## orthorhombic Cs$_{2}$Mg$_{3}$Te$_{4}$ (Ibam, no. 72)
DFT (r2SCAN) results
K$_{0}$: 18 GPa

## Ru2Ge3 (Pbcn)
DFT (r2SCAN) results
K$_{0}$: 185 GPa

## tetragonal TiVFe$_{6}$ (P4/mmm, no. 123)
DFT (r2SCAN) results
K$_{0}$: 147 GPa

## monoclinic Cu2 Hg1 S1 Sn1 Te3 (Cm)
DFT (r2SCAN) results
K$_{0}$: 52 GPa

## monoclinic LaCu$_{2}$O$_{4}$ (C2/c, no. 15)
r²SCAN+U results
K$_{0}$: 156 GPa

## FeP4 (C2221)
DFT (r2SCAN) results
K$_{0}$: 147 GPa

## CaNb4O8 (Cm)
DFT (r2SCAN) results
K$_{0}$: 177 GPa

## monoclinic LiV$_{2}$N$_{3}$ (C2/m, no. 12)
DFT (r2SCAN) results
K$_{0}$: 236 GPa

## rhombohedral Ni$_{2}$O$_{3}$ (R$\bar{3}$c, no. 167)
DFT (r2SCAN) results
K$_{0}$: 235 GPa

## hexagonal YPt$_{2}$In (P6$_{3}$/mmc, no. 194)
DFT (r2SCAN) results
K$_{0}$: 135 GPa

## tetragonal Mg$_{5}$Ag$_{4}$Bi (P4/mmm, no. 123)
DFT (r2SCAN) results
K$_{0}$: 62 GPa

## Cu2CdSiTeSe3 (Cm)
r²SCAN+rVV10 results
K$_{0}$: 66 GPa

## orthorhombic LiZnAsO$_{4}$ (Imma, no. 74)
DFT (r2SCAN) results
K$_{0}$: 120 GPa

## rhombohedral Pd$_{3}$Ag$_{5}$ (R$\bar{3}$m, no. 166)
r²SCAN+rVV10 results
K$_{0}$: 143 GPa

## maricite-type AgMnVO$_{4}$
r²SCAN+U results
K$_{0}$: 104 GPa

## orthorhombic Y$_{2}$MoO$_{5}$ (Pnma, no. 62)
r²SCAN+U results
K$_{0}$: 199 GPa

## monoclinic Hg$_{2}$CdS$_{3}$ (Cc, no. 9)
r²SCAN+rVV10 results
K$_{0}$: 62 GPa

## ScTeBr (Pmmn)
DFT (r2SCAN) results
K$_{0}$: 18 GPa

## tetragonal Ba$_{5}$Sb$_{2}$O$_{2}$ (P4/mmm, no. 123)
r²SCAN+rVV10 results
K$_{0}$: 42 GPa

## tetragonal GdBiTe (P4/nmm, no. 129)
DFT (r2SCAN) results
K$_{0}$: 60 GPa

## triclinic Zr$_{3}$V$_{4}$Fe$_{2}$ (P$\bar{1}$, no. 2)
DFT (r2SCAN) results
K$_{0}$: 120 GPa

## tetragonal Tm$_{2}$CoIn$_{8}$ (P4/mmm, no. 123)
DFT-PBEsol results
K$_{0}$: 73 GPa

## Fe2CoGa (F-43m)
DFT (r2SCAN) results
K$_{0}$: 172 GPa

## perovskite CaHfO$_{3}$
r²SCAN+rVV10 results
K$_{0}$: 174 GPa

## ScTiSb (P4/nmm)
r²SCAN+rVV10 results
K$_{0}$: 98 GPa

## monoclinic Mg$_{3}$Se$_{2}$S (Cc, no. 9)
r²SCAN+rVV10 results
K$_{0}$: 54 GPa

## cubic Zr$_{4}$BN$_{3}$ (Pm$\bar{3}$m, no. 221)
DFT (r2SCAN) results
K$_{0}$: 234 GPa

## cubic Pd$_{7}$Ga (Fm$\bar{3}$m, no. 225)
DFT (r2SCAN) results
K$_{0}$: 183 GPa

## orthorhombic Pr$_{3}$Pd$_{4}$Ge$_{4}$ (Immm, no. 71)
DFT (r2SCAN) results
K$_{0}$: 105 GPa

## sigma-phase Nb$_{2}$Pt
DFT (r2SCAN) results
K$_{0}$: 226 GPa

## Sr2AlNbO6 (Fm-3m)
DFT (r2SCAN) results
K$_{0}$: 184 GPa

## hexagonal ScMn$_{6}$Si$_{6}$ (P6/mmm, no. 191)
DFT (r2SCAN) results
K$_{0}$: 163 GPa